Calculated properties

BSe [P-3m1], sheet, 1 layer / HSE06+D3 / EA: 2.39 eV
PtMgO3(11-20) surface [R3c, No. 161], 5.2 Å slab / BEEF-vdW / EA: 6.25 eV
gadolinium disulfide(0 0 1) surface [P21/c, No. 14], 7.8 Å slab / PBEsol / EA: 4.43 eV
ordered In0.8Al0.2P0.8Sb0.2(11-20) surface [Cm, No. 8], 4.2 Å slab / r2SCAN / EA: 3.57 eV
Cs2PbSbH [P21/m], (010) surface, 7.0 Å film / PBEsol+D3(BJ) / EA: 1.78 eV
ordered Ga1.5Al0.5NAs(0 1 0) surface [Cm, No. 8], 8.9 Å slab / MS0 / EA: 4.27 eV
CsLiPbSe2, (001) film, about 10 Å thick (on the ordered crystal's own axes) / HSE12 / EA: 1.87 eV
ordered In0.5Ga0.5P(0 1 0) surface [Cm, No. 8], 4.0 Å slab / HSE06 / EA: 3.39 eV